First-principles data

formula; space group; method; remark; result
ZnPdF6(01-12) with a trigonal SiO2(10-10) overlayer; -; r2SCAN+rVV10 with HSE06 band edges; -; "ΔEv (film relative to the substrate) 0.185 eV; ΔEc (film relative to the substrate) 4.15 eV"
GaLa3O6; Cmc2_1; r2SCAN meta-GGA; -; electronic dielectric permittivity εel (r2SCAN meta-GGA) 4.02
film of Tl(0001) on Sr-terminated SrSnO3(010) (orthorhombic perovskite structure); -; r2SCAN+rVV10; this method failed a lab check: a work of adhesion's change between two substrates; "work of interfacial separation per unit area 0.620 J/m^2; adhesion energy Wad (capped at twice the metal's surface energy) 0.623 J/m^2; contact angle 70.8 °"
YNiSb(100) on LaSF(001); -; r2SCAN+rVV10; -; "interface separation energy 1.22 J/m^2; shortest distance across the interface 2.33 Å; interface dipole barrier -0.654 eV"